Computed values

When the PtF6·CH3CH(CH3)OH adduct preceding gas-phase protolysis to Pt(CH3CH(CH3)O)F5 and HF (total spin 1) is calculated with ωB97M-V//ωB97X-D3(BJ) (remark: not checked against measurements; strong spin-orbit coupling is left out), the 298 K enthalpy referenced to the isolated reactants is -174.6 kJ mol⁻¹.
We ran r2SCAN-D4//ωB97X-D3(BJ) on a ligand-transfer intermediate in the gas-phase reaction Pt(CH2CHCH2)2 + GeH4 → PtH(CH2CHCH2) + GeH3CH2CHCH2 (on the singlet surface, with no reacting bonds present except the existing Pt–C and the new Pt–H) (remark: not checked against measurements) and found that its 298 K enthalpy referenced to the isolated reactants is -22.2 kJ mol⁻¹.
We ran PBE0-D3(BJ)//ωB97X-D3(BJ) on the reactant complex of the gas-phase ligand exchange SiH3N(CH3)2 + SnCl4 → SiH2ClN(CH3)2 + SnHCl3 (singlet) (remark: not checked against measurements) and found that its 298 K enthalpy referenced to the isolated reactants is -44.7 kJ mol⁻¹.
We ran r2SCAN-D4//ωB97X-D3(BJ) on the product complex of the gas-phase protolysis RuCp2 + HBr → RuCpBr + CpH (singlet spin state) (remark: not checked against measurements) and found that its 298 K enthalpy referenced to the isolated reactants is 14.0 kJ mol⁻¹.
We ran PW6B95-D3(BJ)//ωB97X-D3(BJ) on the reactant complex of the gas-phase protolysis Nb((CH3)3CN)(N(CH3)2)3 + CH3CH(CH3)OH → Nb(CH3CH(CH3)O)((CH3)3CN)(N(CH3)2)2 + HN(CH3)2 (singlet spin state) (remark: not checked against measurements) and found that its 298 K enthalpy referenced to the isolated reactants is -35.0 kJ mol⁻¹.
When the association complex formed by MoBr4 and SiH2Cl2 in the gas phase before they exchange ligands to yield MoHBr3 and SiHBrCl2 (total spin 1) is calculated with r2SCAN-D4//ωB97X-D3(BJ) (remark: not checked against measurements), the 298 K enthalpy referenced to the isolated reactants is -2.2 kJ mol⁻¹.
When an intermediate (IM) formed from RhCl3 and SiHCl en route to the insertion product Rh(SiHCl2)Cl2 in the gas phase (singlet, with both the reactant and the product bonds) is calculated with PBE0-D3(BJ)//ωB97X-D3(BJ) (remark: not checked against measurements; a ground state's spin is unsure), the 298 K enthalpy referenced to the isolated reactants is -381.5 kJ mol⁻¹.
When the product-side complex on the gas-phase ligand-exchange pathway from Nb(CH3)3Cl2 + Zn(C2H5)2 to Nb(C2H5)(CH3)2Cl2 + Zn(C2H5)(CH3) (singlet spin state) is calculated with ωB97M-V//ωB97X-D3(BJ) (remark: not checked against measurements), the 298 K enthalpy referenced to the isolated reactants is -30.0 kJ mol⁻¹.
We ran r2SCAN-D4//ωB97X-D3(BJ) on an intermediate of the gas-phase silylation Pt(acac)2 + SiH2Cl2 → Pt(SiHCl2)(acac) + Hacac (singlet, whose only reacting bonds are the old Pt-O and the new Pt-Si; Hacac: acetylacetone (enol), acac: acetylacetonate) (remark: not checked against measurements) and found that its 298 K enthalpy referenced to the isolated reactants is -78.2 kJ mol⁻¹.
We ran PBE0-D3(BJ)//ωB97X-D3(BJ) on the reactant complex of the gas-phase oxidative addition NiCl2 + HBr → NiHBrCl2 (triplet) (remark: not checked against measurements) and found that its 298 K enthalpy referenced to the isolated reactants is -40.3 kJ mol⁻¹.
We ran PW6B95-D3(BJ)//ωB97X-D3(BJ) on the reactant complex of the gas-phase protolysis Ti(CH3)Cl3 + CH3OH → Ti(CH3O)(CH3)Cl2 + HCl (singlet) (remark: not checked against measurements) and found that its 298 K enthalpy referenced to the isolated reactants is -42.9 kJ mol⁻¹.
We ran PBE0-D3(BJ)//ωB97X-D3(BJ) on the reactant complex of the gas-phase silylation Ni(tmeda)Cl2 + SiH2Cl2 → Ni(SiHCl2)(tmeda)Cl + HCl (triplet; tmeda: tetramethylethylenediamine) (remark: not checked against measurements) and found that its 298 K enthalpy referenced to the isolated reactants is -23.3 kJ mol⁻¹.